Calculated properties

A surface Co atom (bonded to 9 Co, and to N of the adsorbate; 0.2 Å above the adsorbate-free surface's top heavy atom) beside intact adsorbed BuNH2 on bare Co(0001) (coverage 1.19 per nm²) was studied in r2SCAN+rVV10, where its shortest Co–Co bond length equals 2.49 Å, its longest Co-Co bond distance equals 2.53 Å and its surface–adsorbate Co–N bond length equals 2.10 Å.